DFT results

We ran DFT-PBEsol on Cs2AuBr7 (No. 139) (remark: doubtful) and found that its harmonic average of the effective mass of holes over crystal directions is 0.393 m₀. We ran DFT-r2SCAN on tungsten(VI) dichloride dioxide (No. 9) (remark: doubtful) and found that its harmonic average of the effective mass of holes over crystal directions is 2.322 m₀. We ran DFT-r2SCAN on CdSnWO6 (P42nm) and found that its harmonic average of the effective mass of holes over crystal directions is 2.045 m₀. When MgBeSe2 (No. 8) is calculated with DFT-r2SCAN, the harmonic average of the effective mass of holes over crystal directions is 0.518 m₀. When MnPdO4 (No. 12) is calculated with r²SCAN+rVV10 (remark: not the ground state; doubtful), the harmonic average of the effective mass of holes over crystal directions is 2.676 m₀. We ran DFT-PBEsol on RbMgP (P4/nmm) and found that its harmonic average of the effective mass of holes over crystal directions is 0.705 m₀. When a sheet of tungsten ditelluride (No. 187) (number of layers: 1) is calculated with TASK, the harmonic average of the effective mass of holes over crystal directions is 0.368 m₀. When Hf2PtS6 (No. 12) is calculated with rev-vdW-DF2, the harmonic average of the effective mass of holes over crystal directions is 0.573 m₀. We ran r²SCAN+rVV10 on Mo2VReTe8 (No. 44) and found that its harmonic average of the effective mass of holes over crystal directions is 1.843 m₀. When SrAg2GeS4 (No. 23) is calculated with DFT-PBEsol (remark: doubtful: the gap is so narrow that the bands may be inverted), the harmonic average of the effective mass of holes over crystal directions is 0.373 m₀. When Sr2SbBr (No. 166) is calculated with DFT-PBEsol, the harmonic average of the effective mass of holes over crystal directions is 0.416 m₀, the G_H is 14.31 GPa, the aggregate Young's modulus Y (VRH) is 36.03 GPa, the elastic modulus C11 is 49.68 GPa and the elastic modulus C12 is 17.98 GPa. We ran r²SCAN+D3(BJ) on a sheet of Bi2Sb2STe5 (No. 10) (number of layers: 1) (remark: doubtful) and found that its harmonic average of the effective mass of holes over crystal directions is 0.545 m₀. We ran r²SCAN+D3(BJ)-ATM on zinc orthovanadate (No. 166) and found that its harmonic average of the effective mass of holes over crystal directions is 1.363 m₀ and its highest Γ-point phonon frequency of the simulation cell is 861.2 cm⁻¹. We ran DFT (LDA) on CsRbInBiI6 (No. 146) and found that its harmonic average of the effective mass of holes over crystal directions is 0.066 m₀. We ran DFT-PBEsol on Sr2MoW3S12 (C2) (remark: doubtful) and found that its harmonic average of the effective mass of holes over crystal directions is 1.075 m₀. When CdGa4P4Se (No. 8) is calculated with DFT-PBEsol, the harmonic average of the effective mass of holes over crystal directions is 0.225 m₀. We ran DFT-r2SCAN on SrMg2V2O8 (R3m) (remark: doubtful) and found that its harmonic average of the effective mass of holes over crystal directions is 2.020 m₀. When Rb3K2LiBi2 (R-3m) is calculated with TPSS (remark: doubtful: the gap is so narrow that the bands may be inverted), the harmonic average of the effective mass of holes over crystal directions is 1.011 m₀. When Sr4PSbI2 (No. 10) is calculated with DFT-r2SCAN (remark: doubtful), the harmonic average of the effective mass of holes over crystal directions is 0.637 m₀. When BaSr2CaO4 (No. 123) is calculated with HSE12, the harmonic average of the effective mass of holes over crystal directions is 0.796 m₀. When MgSiPAs (No. 24) is calculated with DFT (LDA), the harmonic average of the effective mass of holes over crystal directions is 0.279 m₀. When SnSi6Ge5 (No. 1) is calculated with DFT (LDA) (remark: doubtful: the gap is so narrow that the bands may be inverted), the harmonic average of the effective mass of holes over crystal directions is 0.304 m₀. We ran DFT-r2SCAN on LaInZnSe3 (No. 11) and found that its harmonic average of the effective mass of holes over crystal directions is 0.478 m₀, its G_H is 14.91 GPa, its aggregate Young's modulus Y (VRH) is 36.73 GPa, its Poisson's ratio (Hill) is 0.232, its aggregate compressional wave velocity V_P is 2.916 km s⁻¹ and its S-wave velocity of the polycrystalline material is 1.723 km s⁻¹. We ran DFT-PBEsol on gamma-cesium lead triiodide (No. 62) and found that its harmonic average of the effective mass of holes over crystal directions is 0.809 m₀. We ran DFT-r2SCAN on Ge6TeSe5 (No. 8) (remark: doubtful) and found that its harmonic average of the effective mass of holes over crystal directions is 0.255 m₀. We ran SOGGA11 on Hg2Zn2S3Se (No. 8) and found that its harmonic average of the effective mass of holes over crystal directions is 0.365 m₀. We ran mBJ on lead(II,IV) oxide (No. 14) (remark: doubtful) and found that its harmonic average of the effective mass of holes over crystal directions is 1.825 m₀. We ran r²SCAN+D3(BJ) on a sheet of Sn3S4Se2 (R3) (2 layers) and found that its harmonic average of the effective mass of holes over crystal directions is 0.524 m₀. When Zn5CdS2SeTe3 (Cm) is calculated with DFT-r2SCAN, the harmonic average of the effective mass of holes over crystal directions is 0.273 m₀ and the energy of mixing ΔE_mix (reference states: Cd6S2SeTe3 and Zn6S2SeTe3, both in space group Cm) is -6.496 meV/atom. When K2MnCl4Br2 (No. 139) is calculated with DFT-PBEsol (remark: doubtful), the harmonic average of the effective mass of holes over crystal directions is 1.175 m₀. When ZrTi3Ni4In2Sb2 (C2) is calculated with DFT-r2SCAN, the harmonic average of the effective mass of holes over crystal directions is 0.854 m₀ and the energy of mixing ΔE_mix (reference states: Ti2Ni2InSb and Zr2Ni2InSb, both in space group I-42d) is 13.30 meV/atom. We ran r²SCAN+D3(BJ) on a sheet of WSTe (No. 44) (number of layers: 1) and found that its harmonic average of the effective mass of holes over crystal directions is 0.421 m₀.